Simulation summary

ScRh3 [Pm-3m] by DFT-PBEsol → density of states N(E) averaged over approximately E_F ± 0.2 eV 0.925 states/eV per atom, average electron speed at the Fermi level 3.970 10⁵ m/s
W3VCN [Imm2], ε_biax = +3% in the (010) plane by r²SCAN+rVV10 → density of states N(E) averaged over approximately E_F ± 0.2 eV 0.404 states/eV per atom
HfRh2Pt [P4/mmm] by HSE12 → density of states N(E) averaged over approximately E_F ± 0.2 eV 0.360 states/eV per atom, average electron speed at the Fermi level 6.885 10⁵ m/s
Hf2InN [P63/mmc], +3% biaxial strain in (11-20), no Poisson relaxation by optB88-vdW → density of states N(E) averaged over approximately E_F ± 0.2 eV 0.385 states/eV per atom
LaAuZn2Ge [Imm2] by optB88-vdW → density of states N(E) averaged over approximately E_F ± 0.2 eV 0.351 states/eV per atom
NbWSSe3 [P3m1], at 4 GPa by HISS → density of states N(E) averaged over approximately E_F ± 0.2 eV 0.347 states/eV per atom
Ba2AgAu4Sb3 [P-4m2] by DFT-r2SCAN → density of states N(E) averaged over approximately E_F ± 0.2 eV 0.276 states/eV per atom
Mg2Pd3Ga [P-3m1] by DFT-HSE06 → density of states N(E) averaged over approximately E_F ± 0.2 eV 0.313 states/eV per atom